[PBEsol] ScHf₂Fe₉ (R3̄m), +4.5% biaxial strain in the (0001) plane: strain along the (0001) plane normal = -3.100 %